DFT results

| crystal | case | theory | remark | result |
|---|---|---|---|---|
| substrate-free 1L 2H-MoSe₂ with one Co adatom | - | DFT-HSE06 | may be a broken-symmetry spin state; such sites, shapes and spins missed their lab check | total spin moment, charge state -1 2 μ_B |
| Cr atom occupying the N lattice site of a freestanding h-BN single layer | - | DFT-HSE06 | such sites, shapes and spins missed their lab check | total spin moment, charge state +2 5 μ_B; Cr–B bond length to the nearest neighbor (q = +2) 2.40 Å; net Bader charge of Cr in the +2 charge state 0.81 e; Cr–B bond length to the nearest neighbor (q = +1) 2.10 Å; net Bader charge of Cr in the +1 charge state 0.70 e; total spin moment, charge state 0 5 μ_B |
| free-standing single layer of 1T-HfS₂ with one adsorbed sulfur atom | - | DFT-HSE06 | such sites, shapes and spins missed their lab check | total spin moment, charge state +2 0.0 μ_B; total spin moment, charge state +1 1 μ_B; total spin moment, charge state 0 0.0 μ_B; total spin moment, charge state -1 1 μ_B; total spin moment, charge state -2 0.0 μ_B |
| near-interfacial oxygen vacancy in the HfO₂/Si(001) system | depth 6.6 Å in a-HfO₂ from interface 2, the lower face of Si(001), with 3 Hf nearest neighbours | DFT-HSE06 | one site in one model | net spin moment of the cell at charge +1 1 μ_B; minimum Hf–Hf distance across the vacancy (q = +1) 3.25 Å; Hirshfeld spin on the main spin-bearing atom, Hf, q = +1 0.46 μ_B |
| B substituting for S in free-standing monolayer 2H-WS₂ | - | DFT-HSE06 | such sites, shapes and spins missed their lab check | total spin moment, charge state +1 0.0 μ_B; B–W bond length to the nearest neighbor (q = +1) 2.05 Å; net Bader charge of B in the +1 charge state -0.41 e; total spin moment, charge state 0 1 μ_B; B–W bond length to the nearest neighbor (q = 0) 2.08 Å; net Bader charge of B in the 0 charge state -0.40 e |
| added copper atom in amorphous SiOₓ at x = 1.5 | q = 0, ensemble mean over amorphous models, lowest-energy site in each | DFT-r2SCAN | the glass is a bond-switching model | net spin moment 1 μ_B |
| •N≡Ga2Al center near the SiO₂ interface with polar Al₀.₂₅Ga₀.₇₅N surfaces | distance from interface 2 1.1 Å, within Al₀.₂₅Ga₀.₇₅N, (000-1) N-face in contact with SiO₂ | DFT-HSE06 | one site in one model | net spin moment of the cell at charge -1 0.00 μ_B; nearest-neighbour distance of the N atom (N–Al), q = -1 1.792 Å; IAO atomic charge of N for the defect in charge state -1 -0.99 e |
| oxygen vacancy with incorporated nitrogen near the interface between amorphous Al₂O₃ and the amorphous SiO₂ beneath it | 1.2 angstroms inside the Al₂O₃ (amorphous) from interface 1 | DFT-HSE06 | one site in one model | net spin moment of the cell at charge -1 0.00 μ_B; nearest-neighbour distance of the N atom (N–Al), q = -1 1.815 Å; IAO atomic charge of N for the defect in charge state -1 -1.17 e |
| near-interface H interstitial in Al₂O₃/Si(001) | 6.4 Å into the amorphous Al2O3 from interface 2, the lower (001) face of Si against Al2O3, bonded to 1 O at charge +1, bonded to 2 Al at charge -1 | DFT-HSE06 | one site in one model | net spin moment of the cell at charge +1 0.00 μ_B; nearest-neighbour distance of the H atom (H–O), q = +1 0.971 Å; IAO atomic charge of H for the defect in charge state +1 0.39 e |
| substitutional Zn on an Hf site near the amorphous HfO₂/amorphous InGaZn₄O₇ interface | 4.7 Å from interface 1 in a-HfO₂, coordinated by 7 O | DFT-HSE06 | one site in one model; its depth differs with its charge | net spin moment of the cell at charge -2 0.00 μ_B; nearest-neighbour distance of the Zn atom (Zn–O), q = -2 2.071 Å; IAO atomic charge of Zn for the defect in charge state -2 1.53 e |
| N vacancy near the heterointerface of Al₀.₂₅Ga₀.₇₅N grown pseudomorphically on GaN(0001) | 6.2-Å depth in GaN relative to interface 2, (000-1) (N-polar) GaN face adjoining Al₀.₂₅Ga₀.₇₅N, bonded to 4 Ga atoms | DFT-HSE06 | one site in one model | net spin moment of the cell at charge +1 0.00 μ_B; minimum Ga–Ga distance across the vacancy (q = +1) 3.20 Å |
| Cl_S in free-standing monolayer Janus 2H-WSSe | - | DFT-HSE06 | such sites, shapes and spins missed their lab check | total spin moment, charge state -1 0.0 μ_B; Cl–W bond length to the nearest neighbor (q = -1) 2.54 Å; net Bader charge of Cl in the -1 charge state -0.57 e |